Computed values

Task: estimate the rev-vdW-DF2 result for the reaction Ir(MeCp)(chd)* → Ir(chd)* + (MeCp)* on Ir(211) precovered with 7.7 CO per nm² (1.82 nm² cell, chd: 1,3-cyclohexadiene).
Answer: TS Ir···C distance (bond cleavage) 2.60 angstrom, ν_imag of the transition state (magnitude, slab frozen) 173 cm-1, Bader charge on the adsorbate in the transition state (net) 0.04 e and zero-point energy correction to the forward activation energy -0.04 eV